Formula, Symmetry, Theory, Result
NiSi2, Cmce, r²SCAN, one-dimensional r.m.s. amplitude of vibration of nickel atoms at 298 K 0.068 angstrom; one-dimensional r.m.s. amplitude of vibration of silicon atoms at 298 K 0.071 angstrom
CaFe2O4, Pnma, r2SCAN+U, one-dimensional r.m.s. amplitude of vibration of calcium atoms at 298 K 0.071 angstrom; one-dimensional r.m.s. amplitude of vibration of iron atoms at 298 K 0.063 angstrom; one-dimensional r.m.s. amplitude of vibration of oxygen atoms at 298 K 0.070 angstrom
Ti3W, Fm-3m, r²SCAN, one-dimensional r.m.s. amplitude of vibration of titanium atoms at 298 K 0.126 angstrom; one-dimensional r.m.s. amplitude of vibration of tungsten atoms at 298 K 0.115 angstrom
SrLa2O4, Pnma, r²SCAN, one-dimensional r.m.s. amplitude of vibration of strontium atoms at 298 K 0.099 angstrom; one-dimensional r.m.s. amplitude of vibration of lanthanum atoms at 298 K 0.077 angstrom; one-dimensional r.m.s. amplitude of vibration of oxygen atoms at 298 K 0.102 angstrom
CrV3Se6, P-1, r²SCAN, one-dimensional r.m.s. amplitude of vibration of chromium atoms at 298 K 0.087 angstrom; one-dimensional r.m.s. amplitude of vibration of vanadium atoms at 298 K 0.097 angstrom; one-dimensional r.m.s. amplitude of vibration of selenium atoms at 298 K 0.089 angstrom
Zr2FePdBi2, I-42d, r²SCAN, one-dimensional r.m.s. amplitude of vibration of zirconium atoms at 298 K 0.073 angstrom; one-dimensional r.m.s. amplitude of vibration of iron atoms at 298 K 0.072 angstrom; one-dimensional r.m.s. amplitude of vibration of palladium atoms at 298 K 0.072 angstrom; one-dimensional r.m.s. amplitude of vibration of bismuth atoms at 298 K 0.071 angstrom
EuCrTeO6, P-31c, r²SCAN, one-dimensional r.m.s. amplitude of vibration of europium atoms at 298 K 0.074 angstrom; one-dimensional r.m.s. amplitude of vibration of chromium atoms at 298 K 0.065 angstrom; one-dimensional r.m.s. amplitude of vibration of tellurium atoms at 298 K 0.059 angstrom; one-dimensional r.m.s. amplitude of vibration of oxygen atoms at 298 K 0.082 angstrom
BiPtAlO6, P-31c, r²SCAN, one-dimensional r.m.s. amplitude of vibration of bismuth atoms at 298 K 0.052 angstrom; one-dimensional r.m.s. amplitude of vibration of platinum atoms at 298 K 0.048 angstrom; one-dimensional r.m.s. amplitude of vibration of aluminum atoms at 298 K 0.061 angstrom; one-dimensional r.m.s. amplitude of vibration of oxygen atoms at 298 K 0.073 angstrom